Calculated properties

Formula	Space group	Case	Functional	Remark	Result
Fe9Ge(010) slab	C2/m	thickness t = 6.0 Å	DFT (r2SCAN)	-	N(E) within ~0.2 eV of EF 0.679 states/eV per atom; degree of spin polarisation around EF -52.93 %; largest on-site spin moment 3.004 μB
MgPtPdAl	F-43m	(110) surface, 8.7 Å film	DFT-PBEsol	-	N(E) within ~0.2 eV of EF 0.363 states/eV per atom
NiIr2	Immm	-	optB88-vdW	-	N(E) within ~0.2 eV of EF 1.127 states/eV per atom; ⟨vF⟩ 3.620 10⁵ m/s
MgYAl	P-62m	(10-10) surface, 19.0 Å film	DFT-PBEsol	-	N(E) within ~0.2 eV of EF 0.610 states/eV per atom
Mo4Ta5	I4/mmm	-	r²SCAN+SOC	-	N(E) within ~0.2 eV of EF 0.674 states/eV per atom
Ga2Ag2Ca(100) slab	P4/nmm	thickness t = 6.4 Å	DFT (r2SCAN)	doubtful	N(E) within ~0.2 eV of EF 0.405 states/eV per atom
Ag2Pd	I4/mmm	-	DFT (LDA)	-	N(E) within ~0.2 eV of EF 0.347 states/eV per atom; ⟨vF⟩ 9.046 10⁵ m/s
Ti3C	Immm	-	hybrid DFT (HSE06)	-	N(E) within ~0.2 eV of EF 0.613 states/eV per atom; ⟨vF⟩ 3.505 10⁵ m/s